| Formula | Space group | Functional | Intrinsic carrier concentration n<sub>i</sub> at T = 600 K [per cm³] |
|---|---|---|---|
| γ-GaSe | R3m | r²SCAN with spin–orbit coupling | 3.5e+13 |